When D03 AlCu$_{3}$ (ε$_{biax}$ = +1% in the (111) plane) is calculated with r²SCAN, the V/N is 12 Å³/atom.
We ran HSE on HfO$_{4}$Ti (space group No. 109) (+3.6% [001] uniaxial strain) and found that its V/N is 12 Å³/atom.